Simulation summary

r2SCAN gives V_Zr in zircon-type ZrSiO₄ (in its lowest form at each charge) (remark: a doubtful state; not checked against measurements) a relaxation volume for q = -4, E_F at the VBM of 13.1 Å³, an Ω_rel for q = -4 with E_F at the conduction-band minimum of -4.5 Å³, a strain derivative of the defect formation energy, dE_f/dε, for biaxial tension in the (001) plane, q = -4, E_F at the VBM of -151 meV/% and a linear coefficient of E_f(ε) for uniaxial stress in the [100] direction, ε > 0 in tension, charge state -4, ε_F at the VBM of -72 meV/%.

PBE0-D3(BJ)//ωB97X-D3(BJ) gives electron-attachment-induced H₂O loss from gas-phase Fe(CO)₄(OH₂) giving Fe(CO)₄⁻ (remark: not checked against measurements; the double hybrid and the other functionals disagree) a thermodynamic threshold (T = 0 K) of -1.90 eV.

r2SCAN gives a Zn atom (with a share of the trapped electrons; neighbours O at 1.92, 1.93 and 2.37 Å; nearest metal Ga at 2.41 Å; 1.9 Å from the defect) at an O vacancy (charge 0; the missing O was bonded to 2 Ga and 1 Zn; nearest metals Ga at 1.7 Å, Ga at 1.8 Å, Zn at 1.9 Å, Zn at 2.9 Å and Zn at 3.6 Å) in a-InGaZnO₄ at a low density of 5.24 g/cm³ (remark: such values missed their lab check; a learned potential made the glass) a zinc-67 quadrupolar coupling C_Q of 32.9 MHz and a η (EFG) of 0.25.

rev-vdW-DF2 gives H adatom on Rh(111) already carrying 6.0 Cl atoms/nm² (1.01 nm² cell) a shortest H-Rh distance (adsorbate H, surface Rh) of 1.79 Å.